Calculated properties

When Sb_4 on clean distorted-cubic TaN(100) (lowest-energy non-flat-lying structure) is calculated with GGA-PBEsol (remark: a soft, vacancy-free slab, unlike the real crystal), the minimum intra-cluster Sb-Sb bond length is 2.85 Å, the shortest bond length to surface N is 2.70 Å, the net atomic charge summed over the cluster, Bader method is -0.76 e, the cluster-projected net spin moment, Hirshfeld scheme is 0.0 Bohr magnetons and the adhesion energy relative to the free cluster frozen in its supported geometry (positive = bound) is 5.80 eV.